## zincblende gallium arsenide in #216, B_Ga-Va_Ga complex, charge -1, spin 1, about Cs symmetry, nucleus: As with 3 Ga at 2.44 to 2.46 Å, 3.78 Å from the atom with the most spin, mean of 2 alike
DD-PBE0 on HSE06 geometries results
remark: rough, as it's sensitive to the k-mesh
CQ(⁷⁵As): 39.0 MHz